Computed values

MACE-MPA-0 (machine-learned potential) predicts that ordered Hf0.5Zr0.5O2 in #166 has a mean atomic volume of 11.2 A^3/atom.
EAM (force field) gives CuAl2 in #139 (ε_biax = +1.2% in the (001) plane) a strain energy of 2.101 meV/atom and a mean biaxial stress (tension positive) of 2.085 GPa.